First-principles data

Task: estimate the WC result for CsRbH$_{2}$ (P4/mmm, no. 123).
Answer: ΔE$_{mix}$ vs. Fm$\bar{3}$m CsH and Fm$\bar{3}$m RbH 10.98 meV atom⁻¹